Simulation summary

According to ωB97M-V//r²SCAN+rVV10, (1-ethyl-1,4-cyclohexadiene)(ethylbenzene)ruthenium adsorbed on a-SiO2 (4.1 OH/nm²) (1.45 nm² cell) (remark: not checked against measurements; one patch of a glass that a learned potential made; the reference surface relaxed to a lower form; the slab has a lower form) has a ΔE_ads for the molecularly adsorbed state (negative = stable) of -1.37 eV.

According to r²SCAN+rVV10, HfCl4 adsorbed on a full inhibitor layer of butanethiol (bound by BuSH + OH* → C4H9S* + H2O; 3.3 per nm²), less one molecule per cell, on amorphous HfO2 with 6.7 OH per nm² (1.19 nm² cell) (remark: not checked against measurements; one patch of a glass that a learned potential made) has a ΔE_ads for the molecularly adsorbed state (negative = stable) of -1.71 eV.

At the HSE06-D3(BJ)//r²SCAN+rVV10 level, BCl3 adsorbed on Si0.5Ge0.5(100)-(2×1) slab with one H adsorbed on each atom of the surface dimers (1.22 nm² cell) (remark: not checked against measurements; one random arrangement of the alloy) shows a ΔE_ads for the molecularly adsorbed state (negative = stable) of -0.39 eV.

According to rev-vdW-DF2//r²SCAN+rVV10, MoCl5 adsorbed on a full inhibitor layer of thiophene (bound by thiophene → C4H4S*; 2.7 per nm²), less one molecule per cell, on clean (110) facet of W (1.48 nm² cell) (remark: not checked against measurements) has a ΔE_ads for the molecularly adsorbed state (negative = stable) of -4.03 eV.

According to r²SCAN+rVV10, HfCl4 adsorbed on a full inhibitor layer of (dimethylamino)trimethylsilane (bound by SiMe3(NMe2) + H* → SiC3H9* + C2H7N; 2.8 per nm²) on Cu2O(100) with 5.6 bridging OH/nm² (model of native copper oxide) (1.43 nm² cell) (remark: not checked against measurements) has a ΔE_ads for the molecularly adsorbed state (negative = stable) of -0.35 eV.

According to ωB97M-V//r²SCAN+rVV10, MoO2Cl2 adsorbed on a full inhibitor layer of CF3COOH (bound by CF3COOH + NH2* → C2O2F3* + NH3; 3.4 per nm²), less one molecule per cell, on amorphous Si3N4 with surface densities of 4.3 NH2 and 4.3 NH per nm² (1.16 nm² cell) (remark: not checked against measurements; one patch of a glass that a learned potential made; the slab has a lower form) has a ΔE_ads for the molecularly adsorbed state (negative = stable) of -0.97 eV.

At the optB88-vdW//r²SCAN+rVV10 level, bis(ethylcyclopentadienyl)ruthenium adsorbed on a full inhibitor layer of N,N-dimethylaniline (bound by PhNMe2 → C8H10N* + ½ H2; 2.2 per nm²), less one molecule per cell, on TiN(100) (clean surface) (1.78 nm² cell) (remark: not checked against measurements; its electronic state is in doubt) shows a ΔE_ads for the molecularly adsorbed state (negative = stable) of -1.57 eV.

According to rev-vdW-DF2//r²SCAN+rVV10, tricarbonyl(trimethylenemethane)ruthenium adsorbed on a full inhibitor layer of aniline (bound by aniline + OH* → C6H6N* + H2O; 2.7 per nm²), less one molecule per cell, on a-TiO2 (4.1 OH/nm²) (1.46 nm² cell) (remark: not checked against measurements; one patch of a glass that a learned potential made) has a ΔE_ads for the molecularly adsorbed state (negative = stable) of -0.64 eV.

At the rev-vdW-DF2//r²SCAN+rVV10 level, (dimethylamino)trimethylsilane adsorbed on clean (110) facet of Cu (1.08 nm² cell) (remark: this method missed its lab check on desorption) shows a ΔE_ads for the molecularly adsorbed state (negative = stable) of -0.92 eV.

According to rev-vdW-DF2//r²SCAN+rVV10, bis(cyclopentadienyl)ruthenium adsorbed on a full inhibitor layer of butylphosphonic acid (bound by BuPO3H2 → PC4H10O3* + ½ H2; 5.7 per nm²), less one molecule per cell, on bare Ru(0001) (1.57 nm² cell) (remark: not checked against measurements; the reference layer relaxed to a lower form) has a ΔE_ads for the molecularly adsorbed state (negative = stable) of -0.44 eV.

According to HSE06-D3(BJ)//r²SCAN+rVV10, H2 adsorbed on amorphous WO3 surface bearing 4.1 OH groups per square nanometer, a model of the native oxide on W metal (1.46 nm² cell) (remark: not checked against measurements; one patch of a glass that a learned potential made) has a ΔE_ads for the molecularly adsorbed state (negative = stable) of -0.12 eV.

At the r²SCAN+rVV10 level, WCl5 adsorbed on clean (0001) facet of Co (0.84 nm² cell) (remark: its electronic state is in doubt) shows a ΔE_ads for the molecularly adsorbed state (negative = stable) of -4.16 eV.